Calculations on the reaction Ru(chd)(CO)3* → Ru(CO)3* + chd* on Ru(0001) (chd: 1,3-cyclohexadiene) with rev-vdW-DF2 (remark: this method missed its lab check; only an estimate, as no saddle converged) yield a forward activation barrier from the adsorbed reactant of 1.55 eV and an apparent activation energy relative to the gas-phase reactant of -2.19 eV.

With RPBE//rev-vdW-DF2, we obtain for the reaction cyclo[C(CH2CH3)CH2CHCHCHCH]* → PhEt* + H* on Mo(110) (PhEt: ethylbenzene) a forward activation barrier from the adsorbed reactant of 0.09 eV.